Calculated properties

Calculations on layered hexagonal (held flat) AlN with Li on 8.33% of the cation sites and Ta on 8.33% of the cation sites (stress-free, one quasi-random Al40Li4Ta4N48 cell) with HSE06 on r²SCAN+rVV10 geometries (remark: this method missed its lab check) yield a computed E_gap (counting any defect levels) of 2.0 eV.
With HISS, we obtain for substitutional Ga on the As site near the interface of HfO2 on GaAs(110) (3.1 Å into the GaAs from interface 1, the upper (110) face of GaAs against HfO2, site bonded to 4 Ga) (remark: one site in one model; the same calculation in HSE06 missed its lab check) an effective electron correlation energy, U_eff, of the defect in charge state 0 of 0.80 eV and an effective electron correlation energy, U_eff, of the defect in charge state -1 of -0.29 eV.
Calculations on a single Zn atom adsorbed on Rh(110) with RPBE (remark: the same calculation in r2SCAN+rVV10 missed its lab check on barriers) yield an activation energy for adatom hopping along the easiest direction of 0.286 eV, an adatom migration barrier for hopping in the second most favorable direction of 0.858 eV and an exchange diffusion barrier with a surface atom of 0.801 eV.
Calculations on an ordered monolayer of the phosphonic acid C7H9O3P (R-PO(OH)2 → RPO3H* + H*, R = benzyl, H* on a surface anion) on unfunctionalized AlN(10-10) (packing density 4.32 molecules/nm², 2 per supercell) with optB88-vdW on rev-vdW-DF2 geometries (remark: not checked against measurements; protons moved, so the layer isn't quite the equation's product; the molecules pull a cation off the surface, and may etch it) yield a monolayer formation energy per molecule from the uncoated substrate and the vapor (negative values favorable) of -6.31 eV.
Calculations on a Ga atom (bonded to 4 O at 1.81 to 1.99 Å) in amorphous In-Ga-Zn oxide (In:Ga:Zn = 3:2:1) (defect-free, quenched sample 3) with HSE06 on r²SCAN geometries (remark: such values missed their lab check; a learned potential made the glass) yield a ⁷¹Ga C_Q of -30.1 MHz.
With ωB97X-D3(BJ), we obtain for the activated complex of the gas-phase reaction in which SiHCl3 silylates RhCl(PF3)2 to yield Rh(SiCl3)(PF3)2 and HCl (reaction step 2 of 2 on the singlet potential energy surface) a separation of the hydrogen and chlorine atoms between which the reaction forms a bond of 1.61 Å and a MBO(H–Cl) for the bond formed during the reaction of 0.43.
Calculations on the Sc_Si–O_C center in 4H-CSi (at the h site of C and the k site of Si, spin moment 1 μB in charge state 0 and 0 μB in charge state -1) with DD-r²SCAN (remark: such values missed their lab check) yield a relaxation energy in charge state 0, from the equilibrium geometry of charge state -1 of 0.66 eV, a S_HR in charge state 0, from the geometry of charge state -1 of 15, a ħω_eff, charge state q = 0, along the 0/-1 configuration coordinate of 41 meV, a relaxation energy in charge state -1, from the equilibrium geometry of charge state 0 of 0.55 eV, a S_HR in charge state -1, from the geometry of charge state 0 of 11 and a ħω_eff, charge state q = -1, along the 0/-1 configuration coordinate of 47 meV.
With r²SCAN+rVV10//rev-vdW-DF2, we obtain for SiH(CH3)3(ads) → Si(CH3)3(ads) + H(ads) on Ru(0001) at a F precoverage of 11.8 nm⁻² (slab area 1.02 × 10⁻¹⁴ cm² per cell) (remark: the same calculation in rev-vdW-DF2 missed its lab check on clean surfaces' barriers; the barrier may be too high, as the path starts above the reactants' lowest state; the clean surface's value is doubtful) a difference in gas-referenced transition-state energy between the covered and clean surfaces (covered − clean) of 0.31 eV.
Calculations on the reaction 5 Mo(C6H6)2(g) + 3 SiH3CH3(g) → Mo5Si3(s) + 21/2 C6H6(g) + 15/2 H2(g) with CCSD(T) with measured sublimation enthalpies and rev-vdW-DF2's formation energy of the solid yield a reaction enthalpy ΔH at T = 298 K of -9.88 eV.
Calculations on the reaction N-SiH2(NEt2)* + NH3 + NH3 → N-SiH2(NH2)* + HNEt2 + NH3 (co-reactant's ligand exchange; following N-H* + SiH2(NEt2)2 → N-SiH2(NEt2)* + HNEt2; the grafted Si is bonded to one NH of the surface) on β-Si3N4(0001) with respective NH2 and NH surface densities of 6.0 and 6.0 nm⁻² (simulation box cross-sectional area: 1.50 nm2) with transition-state theory on HSE06-D3(BJ)//r²SCAN+rVV10 with a CCSD(T) cluster correction (remark: r2SCAN+rVV10 missed its lab check on barriers) yield a log10(k/s⁻¹) from the adsorbed state at 100 °C of -9.8, a log10(k/s⁻¹) from the adsorbed state at 200 °C of -6.0, a log10(k/s⁻¹) from the adsorbed state at 300 °C of -3.6 and a log10(k/s⁻¹) from the adsorbed state at 400 °C of -2.0.
Calculations on B on Si's site with added H near the interface of pseudomorphic Si0.75Ge0.25 on Si(001) (within Si0.75Ge0.25, 0.7 Å from interface no. 1) with HSE06 (remark: one site in one model; not checked against measurements) yield a binding energy of H in the p-type limit (E_F at the Si0.75Ge0.25 VBM, free-atom reference, positive if bound) of 2.04 eV, a binding energy with respect to free atomic hydrogen for a mid-gap Fermi level in Si0.75Ge0.25 (positive means favourable) of 1.59 eV and an E_bind(H) (isolated-atom reference, exothermic positive, E_F = E_CBM of Si0.75Ge0.25) of 1.13 eV.
Calculations on a surface Si atom (bonded to 2 Si and Ge, and to O of the adsorbate; 3.4 Å below the adsorbate-free surface's top heavy atom) beside reacted N2O (split into N2 (with no bond to the surface) and O (on Si)) on (100)-oriented Si0.5Ge0.5 in the 2×1 dimer reconstruction with one chemisorbed Cl at every dimer atom (adsorbed at a surface density of 0.82 × 10¹⁴ per cm²) with PBEsol ΔSCF on r²SCAN+rVV10 geometries (remark: one random arrangement of the alloy; other products may be lower) yield a Si 2p3/2 core-level binding energy (CLBE, from the surface's pre-adsorption vacuum level, aligned to one measured peak) of 106.01 eV and an E_B(Si 2p3/2) − E_B(substrate Si 2p3/2) of 0.65 eV.
Calculations on O at a vacancy trap on the C sublattice of CTi (Fm-3m, cubic) (O coordinated by 6 Ti) with r²SCAN (remark: rough, from a coarse k-mesh) yield a defect relaxation volume of -1.6 Å³.
Calculations on an H atom (neighbours Ga at 1.55 Å (which has 4 O), Ga at 2.14 Å (4 O); nearest O at 2.52 and 2.52 Å; H at 2.26 Å) at an O vacancy holding two H (charge 0; as two H on metals; the missing O was bonded to 1 In and 2 Ga; nearest metals Ga at 2.0 Å, Ga at 2.2 Å, In at 2.7 Å, In at 3.4 Å and In at 3.6 Å) in amorphous mixed oxide of indium, gallium and zinc in the atomic proportions 3:1:1 with LAK on r²SCAN geometries (remark: such values missed their lab check, which had only other elements; a learned potential made the glass) yield a C_Q(²H) of 0.090 MHz and an EFG tensor asymmetry of 0.11.
With r²SCAN+rVV10, we obtain for the ligand transfer F* + SiCl3(CH3) → Cl* + SiFCl2(CH3), which hands Cl to a top Zn atom (originally bonded to 5 F) on ZnF2(110) (periodic surface cell, 1.65 nm² in area) a chlorine-zinc distance in the transition-state geometry, for the bond that forms of 2.39 Å, a silicon-fluorine distance in the transition-state geometry, for the bond that forms of 2.01 Å, a r(Si-Cl) at the TS, bond broken of 2.24 Å and a lower bound on the imaginary frequency of the transition state of 70 cm-1.
With HSE06 on r²SCAN geometries, we obtain for an O atom (bonded to 1 In and 3 Zn at 1.97 to 2.10 Å) in amorphous mixed oxide of indium, gallium and zinc in the atomic proportions 5:1:6 (defect-free quenched configuration #5) (remark: such values missed their lab check; a learned potential made the glass) a ¹⁷O quadrupole coupling C_Q (eQV_zz/h) of -3.08 MHz.
Calculations on vacancy-compensated Lu-doped Pca2₁ ZrO2, Lu on 6.25% of cation sites and vacancies on 1.56% of O sites ((111) film with ε_xx = ε_yy = -2% in the film plane, one Zr30Lu2O63 SQS supercell, all polar units switched together via the tetragonal phase) with HSE06 on r²SCAN+rVV10 geometries yield a computed E_gap (at the transition state) of 5.2 eV.
With PBEsol ΔSCF on HSE06 geometries, we obtain for an O atom (bonded to 2 Ga at 1.87 to 1.89 Å and 1 Ti at 2.12 Å; bonded to the added Ti; 4.1 Å into the amorphous InGa3Zn2O8 from the interface) at Ti on Ga's site with added H (charge +2; 2.7 Å into the amorphous InGa3Zn2O8 from the interface) in a stack of a-HfO2/a-InGa3Zn2O8 stack (remark: atoms' shifts narrowly missed their lab check; one small model of the interface; includes a wider rearrangement of the stack) an O 1s core-level shift relative to the same atom in the defect-free structure of -0.82 eV, an initial-state O 1s binding energy shift relative to the same atom in the defect-free structure of -0.90 eV and a final-state relaxation contribution to the O 1s BE shift vs. the same atom with no defect of 0.08 eV.
With B2GP-PLYP-D3(BJ)//ωB97X-D3(BJ), we obtain for the ionizing electron–Fe(CO)4(N2) collision in the gas phase that yields the Fe(CO)3(N2) cation, a neutral CO fragment and 2 free electrons (remark: this method's mean absolute error is over its lab check's limit; the double hybrid and the other functionals disagree; a ground state's spin is unsure) an E_th (thermochemical, 0 K) of 10.17 eV.
With HSE06, we obtain for Al on Si's site next to interstitial H in Si2N2O (Cmc21) (in its lowest form at each charge) (remark: the pair may not be bound; it may have changed its form; not checked against measurements) a Fermi level above E_V at which the stable charge state changes between 0 and -2, with +2% biaxial strain in the (001) plane of 4.664 eV.
With LDA on r²SCAN+rVV10 geometries, we obtain for a free-standing (210) film of 3 cation layers cut from antipolar orthorhombic (Pbca) HfO2 (indexed on a 10.0 × 5.2 × 5.0 Å cell, bare) (remark: not checked against measurements; it may have no barrier to the lower form; only metastable) a magnitude of the vacuum-level step across the film of 0.25 eV.
Calculations on the band of the symmetric C-H stretch of CH3 bonded to Si (2 modes per cell) at the reacting site after the step O-H* + O-SiMe2(NMe2)* → (O)2SiMe2* + HNMe2 (earlier: SiMe2(NMe2)2 binds at O-H and loses NMe2 as HNMe2) on hydroxylated α-Al2O3(0001), with 15.3 bridging OH per nm² (1.4 nm² cell) with r²SCAN+rVV10 (remark: the product may have lower forms) yield a mean bond distance of the stretching bonds of 1.095 Å and a Cartesian interatomic force constant along the bond of 29.7 eV/Å².
With RPBE//r²SCAN+rVV10, we obtain for the reaction MoO2Cl2 → MoO2Cl* + Cl* (dissociative adsorption) on Mo(110)-(2×1)-O surface (0.5 ML, threefold hollow sites) (slab model with a 1.12 nm² lateral cell) (remark: not checked against measurements) an energy of the product at the best site found, relative to the separated reactants of -0.48 eV.
With LAK on r²SCAN geometries, we obtain for an O atom (bonded to 4 In; to 3 In without the defect; 3.58 Å from the defect) at an O vacancy (charge +2; the missing O was bonded to 2 In and 1 Zn; nearest metals In at 2.1 Å, Zn at 2.4 Å, In at 3.0 Å, Zn at 3.0 Å and In at 3.2 Å) in amorphous ternary oxide containing indium and zinc in a mole ratio of 2 to 1 (remark: such values missed their lab check; a learned potential made the glass; includes a lasting rearrangement of the glass) a ¹⁷O quadrupole coupling C_Q (eQV_zz/h) of -2.09 MHz.
With r²SCAN with HSE06 band edges, we obtain for the point defect Pb_Al in rhombohedral AlLaO3 (R-3c, rhombohedral) (remark: this method missed its lab check) a highest stable charge q of 1 e and a lowest stable net charge of -1 e.
Calculations on Zn migration by the interstitial mechanism in zinc-blende GaP (F-43m) (path: the lowest for long-range travel, charge +2) with r²SCAN (remark: not checked against measurements) yield a migration barrier at a hydrostatic volumetric strain of -1.5% of 0.627 eV, a migration barrier at a hydrostatic volumetric strain of +1.5% of 0.637 eV, a lowest migration barrier over all orientations under -2% biaxial strain in the (001) plane of 0.621 eV, a lowest migration barrier over all orientations under +2% biaxial strain in the (001) plane of 0.628 eV, an activation energy for migration in the most favorable orientation, uniaxially stressed along [110] to -1% strain of 0.619 eV and an activation energy for migration in the most favorable orientation, uniaxially stressed along [110] to +1% strain of 0.624 eV.
With ωB97X-D3(BJ), we obtain for the reactant complex of the gas-phase protolysis Ir(acac)(CO)2 + (CH3)2NNH2 → Ir(CH3N(CH3)NH)(CO)2 + Hacac (singlet; Hacac: acetylacetone (enol), acac: acetylacetonate) a separation of the hydrogen and oxygen atoms between which the reaction forms a bond of 2.35 Å and a MBO(H–O) for the bond formed during the reaction of 0.00.
Calculations on gaseous PH2(NEt2) (name: (diethylamino)phosphine) with binary-encounter-Bethe (BEB) theory on Hartree-Fock orbitals with an ωB97M-V threshold (remark: not checked against measurements) yield a total electron-impact ionization cross section at 10 eV of 0.638 Å², a total electron-impact ionization cross section at 12 eV of 1.45 Å² and a total electron-impact ionization cross section at 15 eV of 2.95 Å².
With LC-ωPBE-D3(BJ)/SMD//B3LYP-D4, we obtain for the aqueous cleavage of the Si-Si bond of Si(OH)3-SiH2CH3 (a cluster model of carbon-doped silicon) by HF (3 further explicit waters, etchant at 1 mol/L, an alternative to the lowest path found, associative path) (remark: this method missed its lab check) a Gibbs free energy barrier at 25 °C (largest rise from the reactants or any preceding minimum) of 135.9 kJ mol⁻¹.
With ωB97M-V//ωB97X-D3(BJ), we obtain for gaseous Nb(tBu)F4 (name: (tert-butyl)tetrafluoroniobium) an anion relaxation energy (E_relaxed − E_neutral geometry) of -0.54 eV.
With RPBE//rev-vdW-DF2, we obtain for Al(CH3) adsorbates on η2-CuAl(001) with Al/Cu termination, b < c < a axis convention (slab area 1.23 × 10⁻¹⁴ cm² per cell) (remark: not checked against measurements; the surface itself rearranges; at best metastable in rev-vdW-DF2) an E_f per adsorbate at 11.4 nm⁻² (average, referenced to Al(s), CH4(g) and H2(g)) of 1.23 eV.
With HSE06 on r²SCAN geometries, we obtain for an In atom (bonded to 5 O; to 6 O without the defect; 2.24 Å from the defect) at an O vacancy (charge +2; the missing O was bonded to 2 In and 1 Ga; nearest metals In at 2.2 Å, In at 2.2 Å, Ga at 2.9 Å, In at 3.1 Å and Ga at 3.2 Å) in amorphous ternary oxide containing indium and gallium in a mole ratio of 2 to 1 (remark: such values missed their lab check, which had only other elements; a learned potential made the glass) a C_Q(¹¹⁵In) of -205 MHz.